[transition-state theory on rev-vdW-DF2//r2SCAN+rVV10] clean molybdenum (110) surface, MoO2Br2 adsorbed on a full inhibitor layer of aniline (bound by aniline → C6H6N* + ½ H2; 2.6 per nm²), less one molecule per cell,, cell footprint 1.54 nm² (remark: not checked against measurements; its electronic state is in doubt; with estimated vibrations): molecular desorption activation energy from the local Arrhenius slope at 400 °C = 4.99 eV, log10 of the molecular desorption rate constant in s⁻¹ at 250 °C = -29.9, log10 of the molecular desorption rate constant in s⁻¹ at 400 °C = -19.2, log10 of the molecular desorption rate constant in s⁻¹ at 550 °C = -12.4
[transition-state theory on HSE06-D3(BJ)//r2SCAN+rVV10] amorphous TiO2 with 4.1×10¹⁴ OH/cm², tricarbonyl(trimethylenemethane)ruthenium adsorbed on a full inhibitor layer of trimethoxy(propyl)silane (bound by Si(nPr)(OMe)3 + H* → SiC5H13O2* + CH4O; 2.0 per nm²), cell footprint 1.46 nm² (remark: not checked against measurements; one patch of a glass that a learned potential made; with estimated vibrations): molecular desorption activation energy from the local Arrhenius slope at 250 °C = 0.59 eV, log10 of the molecular desorption rate constant in s⁻¹ at 150 °C = 10.5, log10 of the molecular desorption rate constant in s⁻¹ at 250 °C = 11.9, log10 of the molecular desorption rate constant in s⁻¹ at 350 °C = 12.8
[transition-state theory on r2SCAN+rVV10] SiOCH model surface of methylated a-SiO2 (2.8 Si-CH3/nm², 1.4 OH/nm²), bis(ethylcyclopentadienyl)ruthenium adsorbed on a full inhibitor layer of pivalic acid (bound by tBuCOOH + OH* → C5H9O2* + H2O; 0.7 per nm²), cell footprint 1.45 nm² (remark: not checked against measurements; one patch of a glass that a learned potential made; the slab may have a lower form; with estimated vibrations): molecular desorption activation energy from the local Arrhenius slope at 250 °C = 0.63 eV, log10(ν_des / s⁻¹) for desorption of the intact molecule at 250 °C = 18.2, log10 of the molecular desorption rate constant in s⁻¹ at 150 °C = 10.7, log10 of the molecular desorption rate constant in s⁻¹ at 250 °C = 12.2
[transition-state theory on optB88-vdW//r2SCAN+rVV10] clean ruthenium (0001) surface, FC6H4NH2 adsorbed, cell footprint 1.01 nm² (remark: not checked against measurements): molecular desorption activation energy from the local Arrhenius slope at 250 °C = 2.61 eV, log10 of the molecular desorption rate constant in s⁻¹ at 150 °C = -12.1, log10 of the molecular desorption rate constant in s⁻¹ at 250 °C = -6.1, log10 of the molecular desorption rate constant in s⁻¹ at 350 °C = -2.1, log10 of the molecular desorption rate constant in s⁻¹ at 450 °C = 0.8
[transition-state theory on optB88-vdW//r2SCAN+rVV10] amorphous Si3N4 with 4.3 NH2 and 4.3 NH per nm², methoxo(methyl)bis(methylcyclopentadienyl)hafnium adsorbed on a full inhibitor layer of butanal (bound by butanal → C4H8O*; 0.9 per nm²), 1.16 nm² cell (remark: not checked against measurements; one patch of a glass that a learned potential made; the slab has a lower form; with estimated vibrations): molecular desorption activation energy from the local Arrhenius slope at 250 °C = 1.29 eV, log10 of the molecular desorption rate constant in s⁻¹ at 150 °C = 3.4, log10 of the molecular desorption rate constant in s⁻¹ at 250 °C = 6.3, log10 of the molecular desorption rate constant in s⁻¹ at 350 °C = 8.3
[transition-state theory on optB88-vdW//r2SCAN+rVV10] clean tungsten (110) surface, MoOCl4 adsorbed on a full inhibitor layer of trimethoxy(propyl)silane (bound by Si(nPr)(OMe)3 → SiC5H13O2* + CH2O* + ½ H2; 2.0 per nm²), cell footprint 1.48 nm² (remark: not checked against measurements; each molecule is taken to wait as the bound ion; the adsorbed precursor is ionized, so this holds only at about one per cell; with estimated vibrations): molecular desorption activation energy from the local Arrhenius slope at 400 °C = 2.65 eV, log10 of the molecular desorption rate constant in s⁻¹ at 250 °C = -9.0, log10 of the molecular desorption rate constant in s⁻¹ at 400 °C = -3.3, log10 of the molecular desorption rate constant in s⁻¹ at 550 °C = 0.3
[transition-state theory on ωB97M-V//r2SCAN+rVV10] amorphous Al2O3 with 7.2 F per nm², aniline adsorbed, 1.11 nm² cell (remark: not checked against measurements; includes a rearrangement of the surface; one patch of a glass that a learned potential made; the slab has a lower form): molecular desorption activation energy from the local Arrhenius slope at 250 °C = 1.98 eV, log10 of the molecular desorption rate constant in s⁻¹ at 150 °C = -5.3, log10 of the molecular desorption rate constant in s⁻¹ at 250 °C = -0.8, log10 of the molecular desorption rate constant in s⁻¹ at 350 °C = 2.2, log10 of the molecular desorption rate constant in s⁻¹ at 450 °C = 4.4
[transition-state theory on ωB97M-V//r2SCAN+rVV10] amorphous HfO2 with 6.7×10¹⁴ OH/cm², tetrakis(ethylmethylamido)hafnium adsorbed on a full inhibitor layer of butylphosphonic acid (bound by BuPO3H2 + OH* → PC4H10O3* + H2O; 3.3 per nm²), less one molecule per cell,, cell footprint 1.19 nm² (remark: not checked against measurements; one patch of a glass that a learned potential made; with estimated vibrations): molecular desorption activation energy from the local Arrhenius slope at 250 °C = 1.42 eV, log10 of the molecular desorption rate constant in s⁻¹ at 150 °C = 3.5, log10 of the molecular desorption rate constant in s⁻¹ at 250 °C = 6.7, log10 of the molecular desorption rate constant in s⁻¹ at 350 °C = 8.9
[transition-state theory on r2SCAN+rVV10] AlN(0001) with 3/4 ML NH2 and 1/4 ML NH3 on the top-layer Al atoms, (cyclopentadienyl)tris(dimethylamido)hafnium adsorbed, cell footprint 1.00 nm² (remark: not checked against measurements; the polar slab has an unscreened field): molecular desorption activation energy from the local Arrhenius slope at 250 °C = 0.68 eV, log10(ν_des / s⁻¹) for desorption of the intact molecule at 250 °C = 19.1, log10 of the molecular desorption rate constant in s⁻¹ at 150 °C = 11.0, log10 of the molecular desorption rate constant in s⁻¹ at 250 °C = 12.6
[transition-state theory on optB88-vdW//r2SCAN+rVV10] bare TiN(100) slab, bis(ethylcyclopentadienyl)ruthenium adsorbed on a full inhibitor layer of benzotriazole (bound by benzotriazole → C6H4N3* + ½ H2; 5.0 per nm²), cell footprint 1.78 nm² (remark: not checked against measurements; with estimated vibrations): molecular desorption activation energy from the local Arrhenius slope at 250 °C = 0.78 eV, log10 of the molecular desorption rate constant in s⁻¹ at 150 °C = 8.9, log10 of the molecular desorption rate constant in s⁻¹ at 250 °C = 10.7, log10 of the molecular desorption rate constant in s⁻¹ at 350 °C = 11.9
[transition-state theory on optB88-vdW//r2SCAN+rVV10] clean copper (111) surface, (cyclopentadienyl)tris(dimethylamido)hafnium adsorbed on a full inhibitor layer of ethanethiol (bound by EtSH → C2H5S* + ½ H2; 6.1 per nm²), less one molecule per cell,, cell footprint 1.48 nm² (remark: not checked against measurements; with estimated vibrations): molecular desorption activation energy from the local Arrhenius slope at 250 °C = 0.87 eV, log10 of the molecular desorption rate constant in s⁻¹ at 150 °C = 8.7, log10 of the molecular desorption rate constant in s⁻¹ at 250 °C = 10.7, log10 of the molecular desorption rate constant in s⁻¹ at 350 °C = 12.0
[transition-state theory on rev-vdW-DF2//r2SCAN+rVV10] a-MoO3 surface (4.1 OH nm⁻²) representing the native oxide of molybdenum, HfCl4 adsorbed on a full inhibitor layer of acetic acid (bound by AcOH + OH* → C2H3O2* + H2O; 4.1 per nm²), less one molecule per cell,, cell footprint 1.46 nm² (remark: not checked against measurements; a better pose may have been missed; a structure isn't fully relaxed; one patch of a glass that a learned potential made; the reference layer relaxed to a lower form; with estimated vibrations): molecular desorption activation energy from the local Arrhenius slope at 250 °C = 0.85 eV, log10 of the molecular desorption rate constant in s⁻¹ at 150 °C = 7.7, log10 of the molecular desorption rate constant in s⁻¹ at 250 °C = 9.6, log10 of the molecular desorption rate constant in s⁻¹ at 350 °C = 10.9